Crystal  System  Functional  Remark  Log10 of the desorption rate constant in s⁻¹ (200 °C)  Log10 of the desorption rate constant in s⁻¹ (300 °C)  Log10 of the desorption rate constant in s⁻¹ (400 °C)
SiCl2I2 adsorbate on Mo3Si(110), Si-terminated  -  detailed balance with unit sticking on optB88-vdW//rev-vdW-DF2  the same calculation in rev-vdW-DF2 missed its lab check on binding energies  -4.9  -1.0  1.6
SiH3OC(CH3)(CHC(CH3)(O)) on Mo(110)  -  detailed balance with unit sticking on rev-vdW-DF2  this method missed its lab check on binding energies; a lower, chelated state may have been missed; some starts fell apart, so it may be short-lived  -27.3  -19.1  -13.3
SiI4 adsorbed on Ni-terminated δ-Ni2Si(100) (axes b < a < c)  -  detailed balance with unit sticking on rev-vdW-DF2  this method missed its lab check on binding energies; some starts fell apart, so it may be short-lived  -3.4  0.1  2.5
Ir(Me-amd)(CO)2 adsorbed on Si-terminated IrSi(011) (axes b < a < c)  Me-amd: N,N'-dimethylacetamidinate  detailed balance with unit sticking on r2SCAN+rVV10//rev-vdW-DF2  the same calculation in rev-vdW-DF2 missed its lab check on binding energies  -22.3  -14.7  -9.5
CH3NCH2 adsorbate on Al3Ta(110), Al-terminated  -  detailed balance with unit sticking on rev-vdW-DF2  this method missed its lab check on binding energies  1.8  4.6  6.5
AlHI2 adsorbed on Al-terminated theta-CuAl2(001)  -  detailed balance with unit sticking on rev-vdW-DF2  this method missed its lab check on binding energies  -3.4  0.2  2.7
adsorbed Al(CH3)2F on Rh(211)  -  detailed balance with unit sticking on rev-vdW-DF2  this method missed its lab check on binding energies; some starts fell apart, so it may be short-lived  -6.9  -2.7  0.2
AlF3 adsorbed on Ir(111)  -  detailed balance with unit sticking on optB88-vdW//rev-vdW-DF2  the same calculation in rev-vdW-DF2 missed its lab check on binding energies  3.6  5.8  7.3
SiCl3CH3 adsorbate on the Si termination of hexagonal MoSi2(10-11)  -  detailed balance with unit sticking on optB88-vdW//rev-vdW-DF2  the same calculation in rev-vdW-DF2 missed its lab check on binding energies  10.5  11.4  12.0
CH3CH(CH3)CH3 adsorbed on Ru/Si-terminated CsCl-type RuSi(110)  -  detailed balance with unit sticking on r2SCAN+rVV10//rev-vdW-DF2  the same calculation in rev-vdW-DF2 missed its lab check on binding energies  9.9  10.8  11.4
adsorbed WOF2 on W(110)  -  detailed balance with unit sticking on RPBE//rev-vdW-DF2  the same calculation in rev-vdW-DF2 missed its lab check on binding energies  -19.9  -13.4  -8.8
Ru(MeCp)2 adsorbed on Ru(0001)  -  detailed balance with unit sticking on r2SCAN+rVV10//rev-vdW-DF2  the same calculation in rev-vdW-DF2 missed its lab check on binding energies  -0.1  2.9  5.0
SiHI3/NiSi(111) with mixed Ni/Si termination  -  detailed balance with unit sticking on r2SCAN+rVV10//rev-vdW-DF2  the same calculation in rev-vdW-DF2 missed its lab check on binding energies  8.7  10.1  11.0
(CH3)3CNH2 adsorbed on Ni(111)  -  detailed balance with unit sticking on rev-vdW-DF2  this method missed its lab check on binding energies  4.8  7.0  8.4
adsorbed CFCOH on Cu(111)  -  detailed balance with unit sticking on RPBE//rev-vdW-DF2  the same calculation in rev-vdW-DF2 missed its lab check on binding energies  -0.8  2.5  4.7
MoF4 adsorbate on Mo5Si3(110), Si-terminated  -  detailed balance with unit sticking on rev-vdW-DF2  this method missed its lab check on binding energies  -7.7  -3.0  0.2